{"formula": "orthorhombic S5Sm2Zr", "sg": "Pnma", "xc": "r2SCAN", "volume [Å³ per atom]": 21.1}
{"formula": "monoclinic CaIrO6Zn2", "sg": "C2/c", "xc": "r2SCAN", "volume [Å³ per atom]": 12.2}